Formula & Space group & Theory & Lowest optical phonon at the zone centre (negative if imaginary) [cm⁻¹] \\
\hline
Li$_{4}$Al$_{3}$ & Immm, no. 71 & r2SCAN & -54.97 \\